Computed values

## N(CH₃)₃* on Ru(0001)
detailed balance with unit sticking on optB88-vdW//rev-vdW-DF2 results
remark: the same calculation in rev-vdW-DF2 missed its lab check on binding energies
lg(k_des/s⁻¹) at T = 200 °C: 3.3
lg(k_des/s⁻¹) at T = 300 °C: 5.7
lg(k_des/s⁻¹) at T = 400 °C: 7.3

## gas-phase ion-pair formation e⁻ + Zr(CH2SiMe3)Cl3 → ZrCl3⁻ + CH2SiMe3⁺ (rearranged) + e⁻
r²SCAN-D4//ωB97X-D3(BJ) results
remark: not checked against measurements; a ground state's spin is unsure
thermochemical threshold Eth(0 K): 8.29 eV

## wurtzite AlN with Mg on 25% of the cation sites and Mo on 8.33% of the cation sites, stress-free, one quasi-random Al32Mg12Mo4N48 cell, uniform polarization reversal through the layered hexagonal structure
DFT (PBEsol) results
remark: not checked against measurements; an electronic state is unsure; a structure wasn't relaxed in its final electronic state; sensitive to the k-mesh or electronic state
polarisation switching barrier: 80.2 meV per formula unit
energy of the switched state referenced to the as-built state, dopants staying on the same sites: 22.2 meV per formula unit

## loss of H⁺ from C₆H₉N₃O₂ to give C₆H₈N₃O₂⁻ in water, ligand, in any protonation state: L-histidinate
r²SCAN-D4/SMD//B3LYP-D4 with no outer waters and a literature proton hydration energy results
remark: the same calculation in ωB97M-V/SMD missed its lab check; the method's mean absolute error on like measurements is 3.4 log units
pK_a at 25 °C: 12.4

## Si(100)-(2×1), with one H on each dimer atom, reaction Si-H* + Hf(MeCp)2Me2 → Si-Me* + HfH(MeCp)2Me (Hf(MeCp)2Me2 = dimethylbis(methylcyclopentadienyl)hafnium), 1.18 nm² cell, gas at 10 Pa
transition-state theory on r²SCAN+rVV10 results
remark: this method missed its lab check on sticking probabilities; crowded by its periodic images; with estimated vibrations
log10(net TOF / s⁻¹) at 150 °C, without competing reactions: -10.6
log10(net TOF / s⁻¹) at 250 °C, without competing reactions: -9.0
log10(net TOF / s⁻¹) at 350 °C, without competing reactions: -7.9
log10(net TOF / s⁻¹) at 450 °C, without competing reactions: -7.1

## HfO2 (Pca21), vacancy of Hf, charge -1, spin 1/2, about C1 symmetry, nucleus: Hf with 7 O at 2.08 to 2.29 Å, 2.97 Å from the atom with the most spin
r²SCAN on HSE06 geometries results
remark: the state is in doubt; the electron may be partly the host's own
spin density integrated over the atom's Voronoi cell: 0.008 electrons

## low quartz (silicon(IV) oxide), silicon-site iridium (Ir_Si), charge 0, spin 3/2, about C1 symmetry, nucleus: Si with 4 O at 1.61 to 1.62 Å, 3.18 Å from the atom with the most spin
r²SCAN on HSE06 geometries results
remark: the isotropic part lacks core polarization
isotropic hyperfine interaction with the ²⁹Si nucleus: -3.27 MHz
anisotropic HF interaction constant b for ²⁹Si (defined by A∥ = a + 2b): -0.78 MHz

## InGaZnO₄ in the amorphous state, O atom (neighbours Ga at 1.81 Å (which has 4 O), Zn at 1.86 Å (3 O), Zn at 2.03 Å (4 O); 3.14 Å from the defect) at an O vacancy (charge 0; the missing O was bonded to 1 In, 1 Ga and 1 Zn; nearest metals In at 1.6 Å, Ga at 1.7 Å, Zn at 2.2 Å, Zn at 3.0 Å and Ga at 3.6 Å)
LAK ΔSCF on r²SCAN geometries results
remark: not checked against measurements; a learned potential made the glass
O 1s BE shift vs. mean O BE of the defect-free film: -0.22 eV

## amorphous In-Ga-Zn-O (In:Ga:Zn = 5:1:3), O atom (bonded to 2 In and 1 Ga at 1.84 to 2.29 Å), defect-free, quenched sample 1
r2SCAN meta-GGA results
remark: such values missed their lab check; a learned potential made the glass
¹⁷O QCC (C_Q): -3.11 MHz
quadrupolar asymmetry: 0.72

## a shorted capacitor of polar (Pca21) Hf0.5Zr0.5O2 (001) between CoAl(110) electrodes, 8 cation planes thick, ordered alloy, CsCl-type CoAl strained to fit the film, abrupt single-domain model, polarization counted from cubic fluorite, at the interface that the polarization points away from
r²SCAN+rVV10 results
remark: not checked against measurements; the electrode is strained by up to 6.9%
interfacial Hf–Co contact density (Hf in the film, Co in the electrode): 5.0 per nm²
minimum Hf(film)–Co(electrode) interatomic distance d_min: 3.15 Å
interatomic distance averaged over Hf(film)···Co(electrode) contacts: 3.17 Å
interfacial Zr–Co contact density (Zr in the film, Co in the electrode): 5.0 per nm²
minimum Zr(film)–Co(electrode) interatomic distance d_min: 3.21 Å
interatomic distance averaged over Zr(film)···Co(electrode) contacts: 3.28 Å

## pristine TiN(100), Cl atom (bonded to Ti of the surface; one of 2 alike) of the adsorbed product of the step HfCl3* → HfCl2* + Cl* (earlier: HfCl4 dissociates at its bond to Cl), coverage 0.86 per nm²
PBEsol ΔSCF on r²SCAN+rVV10 geometries results
remark: its lab check passed, but had no case like this; the product may have lower forms
Cl 2p3/2 BE (vs. EF, one-point calibration to experiment): 197.91 eV

## the gas-phase dissociative ionization e⁻ + HfF4 → HfF3 + F⁺ + 2 e⁻
CCSD(T)//ωB97X-D3(BJ) results
remark: not checked against measurements
thermochemical threshold Eth(0 K): 24.28 eV

## wurtzite ZnO with Li on 4.17% of the cation sites and Sc on 4.17% of the cation sites, stress-free, one quasi-random Zn44Li2Sc2O48 cell, single domain
HSE06 hybrid DFT results
remark: not checked against measurements
e33 piezoelectric coefficient: 1.23 C/m²
e31 piezoelectric coefficient: -0.56 C/m²
e15 piezoelectric coefficient: -0.41 C/m²
effective piezoelectric stress coefficient e31,f of a clamped film: -1.17 C/m²

## L10 CuAu (P4/mmm, #123)
RPBE results
remark: not checked against measurements; the lattice has imaginary phonons at 295 K in one or more functionals
resistivity–mean free path product for transport along a, constant-λ approximation: 7.91 ×10⁻¹⁶ Ω m²
ρ₀λ product along c (constant mean free path approximation): 9.27 ×10⁻¹⁶ Ω m²
orientation-averaged ρ₀λ figure of merit in the constant-mean-free-path approximation: 8.32 ×10⁻¹⁶ Ω m²

## N(CH₃)₂_ads → CH₃NCH₂_ads + H_ads on aluminum-terminated Al₃Ti(110)
r²SCAN+rVV10//rev-vdW-DF2 results
remark: not checked against measurements
ΔrE for separately adsorbed species: 0.94 eV

## gas-phase dissociation TaF5(thf) → TaF5 + THF, thf: tetrahydrofuran
ωB97M-V//ωB97X-D3(BJ) results
remark: not checked against measurements
BDE(0 K): 1.33 eV

## gas-phase dissociative electron attachment e⁻ + MoF5(NHtBu) → MoF4(NHtBu) + F⁻
B2GP-PLYP-D3(BJ)//ωB97X-D3(BJ) results
remark: not checked against measurements
thermochemical threshold Eth(0 K): -0.01 eV

## dissociative (e,2e) reaction of gas-phase GaCl(OH)₂ leading to neutral Ga(OH)₂ and the Cl⁺ ion
B2GP-PLYP-D3(BJ)//ωB97X-D3(BJ) results
remark: not checked against measurements
thermochemical threshold Eth(0 K): 17.14 eV

## a-SiN:H with 20 at.% H (Si₄₄N₆₂H₂₆ model), reaction Si-H + NH3 → Si-NH2 + H2 of one molecule with one Si-H bond, at one 1.48 Å bond picked as typical, with the attacked Si bonded to H at 1.48, N at 1.73, N at 1.74 and N at 1.81 Å, and the leaving H to 1 Si
rev-vdW-DF2 on r²SCAN+rVV10 geometries results
remark: not checked against measurements; the glass is a bond-switching model; includes a lasting rearrangement of the glass
E(pre-reaction complex) − E(empty glass) − E(free molecule): -0.08 eV

## AlN(0001) with a mixed 3:1 NH₂:NH₃ termination, one group on every top Al atom, tricarbonyl(1,3-cyclohexadiene)ruthenium adsorbed, 1.00 nm² cell
optB88-vdW//r²SCAN+rVV10 results
remark: not checked against measurements; the polar slab has an unscreened field
molecular adsorption energy (negative if bound): -0.72 eV

## Y-doped tetragonal (P42/nmc) Hf₀.₅Zr₀.₅O₂ with Y on 6.25% of cation sites and compensating vacancies on 1.56% of O sites, clamped to the polar phase's (111) plane at -1% biaxial strain, in its own lowest orientation, one quasi-random Hf15Zr15Y2O63 cell
DFT (PBEsol) results
remark: not checked against measurements
shortest lattice parameter of the pseudocubic cell: 5.082 Å
length of the middle pseudocubic axis: 5.087 Å
longest pseudocubic lattice parameter: 5.151 Å

## substitutional In impurity at a lattice site 3.9 Å beneath the (100) surface of Pd
RPBE on rescaled rev-vdW-DF2 geometries results
remark: the same calculation in rev-vdW-DF2 missed its lab check on pure metals
formation energy of substitutional In at the Pd site relative to InH₃(g) − 3/2 H₂(g) and Pd(s): -3.58 eV

## atomic Si adsorbed on Rh(111) precovered with 10.2 Si per nm², 1.57 nm² cell
rev-vdW-DF2 results
remark: the surface itself rearranges; an adsorbed state may be short-lived
net adsorbate charge (Bader partitioning of the electron density): 0.43 e
work function change upon adsorption, ΔΦ: -0.01 eV
largest harmonic frequency of the adsorbed species: 256 cm^-1

## NH₂/NH-terminated amorphous Si₃N₄ (4.3 NH₂/nm², 4.3 NH/nm²), reaction [C5H7O2]* + MoO2Br2 → Br* + [C5H7O2]MoO2Br at a full inhibitor layer of acetylacetone (enol) (bound by Hacac + NH2* → C5H7O2* + NH3; 3.4 per nm²), 1.16 nm² cell, gas at 10 Pa
transition-state theory on r²SCAN+rVV10 results
remark: not checked against measurements; a higher saddle may lie on the way; its edge-sharing tetrahedra may be unusually reactive; one patch of a glass that a learned potential made; the slab has a lower form; with estimated vibrations
log10 of the frequency factor for reaction of the adsorbed molecule in s⁻¹ at 400 °C: 13.2
log10 of the rate constant from the adsorbed state in s⁻¹ at 400 °C: -13.3